Q: What does rSCAN give for a neutral arsenic monovacancy (site 1 of 3) in magnesium arsenide (P42/nmc, No. 137) (calculated in a cell of 40 atoms)?
A: The total spin magnetic moment of the cell is 1 μB and the largest atomic spin magnetic moment is 0.037 μB.

Task: estimate the DFT-r2SCAN result for SnSi4C5 (R3m).
Answer: theoretical largest gap near EF 1.066 eV and theoretical energy gap between occupied and unoccupied states 1.066 eV

Task: estimate the DFT-r2SCAN result for Zr3AlN (Cmcm, No. 63).
Answer: N(E) within ~0.4 eV of EF 0.531 states/eV per atom

Task: estimate the optB86b-vdW result for a (11-20) slab of InBP2 (P3m1, No. 156) (t_film = 7.2 Å) (remark: doubtful: it includes the strain energy of another functional's geometry).
Answer: E_surf 0.24 J/m2

Q: What does DFT-PBE give for nitrogen on the oxygen site (next to 2 Hf) in ordered Hf0.5Zr0.5O2 (P-4m2, No. 115) (on 1 of 16 sublattice sites) (remark: doubtful)?
A: The largest atomic spin magnetic moment is 0.527 μB.

When SrHfO3 (Pnma) is measured, the formation enthalpy is -426.26 kcal/mol, or -3.6969 eV/atom (298 K).
Task: estimate the RPBE result for orthorhombic perovskite strontium hafnate (Pnma, No. 62) (remark: doubtful: it includes the strain energy of another functional's geometry).
Answer: formation energy -3.11 eV per atom

Q: What does DFT (LDA) give for a neutral Al-on-In antisite (site 3 of 3) in In3GaAl2N6 (P3m1) (36-atom cell)?
A: The theoretical largest gap near EF is 0.774 eV and the theoretical energy gap between occupied and unoccupied states is 0.774 eV.

Q: What does DFT-PBEsol give for ordered ThSi0.5Ge0.5 (Pmc21, No. 26)?
A: The formation energy is -0.74 eV per atom.

Q: What does DFT-PBEsol give for a (100) slab of ordered PbS0.4Se0.6 (I4/mmm, No. 139) (t_film = 8.5 Å)?
A: The conduction band minimum below the vacuum level is 3.60 eV.

Task: estimate the PBE0@PBE result for Ba2SrSn3O9 (P-3m1).
Answer: theoretical electronic band gap 2.91 eV

Q: What does DFT-PBEsol give for a neutral sulfur monovacancy in stannite CZGS (32-site supercell, all Δμ = 0 relative to the elemental phases)?
A: The formation energy is 2.15 eV.

Q: What does DFT-PBEsol give for a (110) slab of LiGe (I41/a, No. 88) (t_film = 10.5 Å) (remark: doubtful: it includes the strain energy of another functional's geometry)?
A: The E_surf is 0.64 J/m2.